First-principles data

- t-ZrO2, point defect Ta_{Zr}, x_Ta = 25%: GGA-PBE (remark: doubtful) largest atomic spin magnetic moment 0.584 Bohr magnetons
- NaFeO2 [P4_12_12]: BLYP largest atomic spin magnetic moment 3.491 Bohr magnetons; vs experiment: NaFeO2 (β, Pna21): ordered moment = 4.2 μB (for Fe, 290 K)